compound	case	method	remark	activation energy from the adsorbed state [eV]	apparent activation barrier relative to the separated reactants [eV]	reverse barrier height referenced to the adsorbed products [eV]	maximum energy climb along the path through desorption, from any state to a later one [eV]
SiO2(0001) (α-quartz) bearing 9.7 F nm⁻²	etch step (*O)SiF3 + F(g) → *O• + SiF4(g) (F• breaking the last Si-O back bond, from the Si side; once the site has reacted with 1 HF), 1.44 nm² slab cell	r2SCAN+rVV10	this method missed its lab check on barriers; semilocal DFT tends to lower or remove radicals' barriers	0.19	0.06	1.17	0.49